DFT results

cubic Pd3Bi2S2 [I2_13], neutral S-on-Pd antisite defect, 28-atom supercell, referenced to the pure elements; r2SCAN+SOC (remark: doubtful: it includes the strain energy of another functional's geometry); formation energy E_f 1.9 eV